First-principles data

La2HfO5 (No. 15) was studied in DFT-r2SCAN, where its K_0 equals 146 GPa.
SrCuSi (No. 187) was studied in DFT-r2SCAN, where its interband ε_2 at 3 eV equals 3.8 and its interband ε_2 at 5 eV equals 5.8.